clean Cu2O(111), recoil ejection of Cu from the surface, momentum imparted along the outward normal to Cu lying 1.23 Å below the uppermost atom and held to the surface by 1 Cu-O bond, 1.24 nm² surface cell at 0 K by r2SCAN -> d(Cu–O) for the bond to the surface before the kick 1.91 Å, Bader partial charge on the recoil copper atom before it is kicked 0.31 e, pre-recoil average Bader net charge of the oxygen atoms bonded to it -1.09 e